formula, symmetry, case, theory, remark, result
AgRhS2, R3m, -, SCAN, -, formation energy -0.43 eV/atom
ordered AlSi0.5Ge0.5P, Cm, -, r²SCAN+D3(BJ), doubtful, static dielectric constant 10.8
CaO3, Aea2, +1.5% (001) biaxial strain, PBEsol, -, lowest optical phonon at the zone centre (negative if imaginary) 85.14 cm⁻¹; mean electronic relative permittivity 3.256; long-wavelength refractive index (mean over directions) 1.805
hexagonal Mn3Ge, P6_3/mmc, -2.4% (11-20) biaxial strain, PBEsol, -, lowest optical phonon at the zone centre (negative if imaginary) 115.5 cm⁻¹
orthorhombic La2CuO4, -, -, PBEsol+DMFT, -, largest lasting moment of a d shell in the paramagnet 0.785 μB; largest instantaneous moment of a d shell 0.916 μB
Ga3AlAsN3, Pm, -, r²SCAN, -, lowest optical phonon at the zone centre (negative if imaginary) 80.41 cm⁻¹
Ba2AlO3Cl, P4/nmm, -, r²SCAN+D3(BJ), -, volume 17.0 Å³/atom
HgZn7S6Te2, P3m1, -, TPSSh, -, theoretical band gap 0.80 eV
K2MgTiTe4, I-42m, -, PET-OMAD-S (machine-learned potential), -, bulk modulus 20 GPa
MgCu4Tl, F-43m, -, PET-OMat-S (machine-learned potential), -, bulk modulus 83 GPa
La8Se3O, Cm, -, LDA, -, density of states within about 0.4 eV of the Fermi level 1.186 states/eV per atom
YOs2GeAs, I4mm, -, HSE06, -, volume 17.5 Å³/atom